{"compound": "gaseous CoCl2(OH2)", "system": "name: aquadichlorocobalt", "method": "PBE0-D3(BJ)//ωB97X-D3(BJ)", "remark": "not checked against measurements", "vertical IP [eV]": 9.64, "AIE [eV]": 9.29, "EA_v [eV]": 1.46, "AEA (anion consists of loosely bound fragments) [eV]": 2.10, "vertical detachment energy of the anion (weakly bound fragments) [eV]": 3.00}
{"compound": "aqueous-phase conversion of [Ag(C3H4N2)(H2O)2]⁺ to [Ag(C3H4N2)(OH)] with release of H2O and H⁺", "system": "ligand, in any protonation state: imidazole", "method": "DLPNO-CCSD(T)/CBS//B3LYP-D4 plus ωB97M-V/SMD solvation with no outer waters and a literature proton hydration energy", "remark": "the same calculation in ωB97M-V/SMD missed its lab check; the method's mean absolute error on like measurements is 4.4 log units", "pKa (25 °C)": 8.5}